Simulation summary

Calculations on a Ti atom (bonded to 4 O, and to O of the surface) of intact adsorbed Ti(OMe)4 on hydroxylated α-Al2O3(0001) slab carrying 15.3 bridging OH groups per square nanometer of surface (coverage 0.73 × 10¹⁴ cm⁻²) with r2SCAN ΔSCF on r2SCAN+rVV10 geometries (remark: not checked against measurements; less sure for a transition metal in a compound) yield an initial-state part of the Ti 2p3/2 shift (relative to Ti bonded to 4 O in gaseous Ti(OMe)4) of 0.55 eV.
With r2SCAN ΔSCF on r2SCAN+rVV10 geometries, we obtain for a surface Ti atom (bonded to H and 5 O; 0.7 Å below the adsorbate-free surface's top heavy atom) beside the adsorbed product of the step SiH3* → SiH2* + H* (earlier: SiH3(NiPr2) dissociates at its bond to NiPr2) on bare anatase TiO2(101) (coverage 0.86 per nm²) (remark: its lab check passed, but had no case like this; the product may have lower forms; less sure for a transition metal in a compound) an initial-state part of the Ti 2p3/2 shift (relative to the substrate's own line) of -0.73 eV.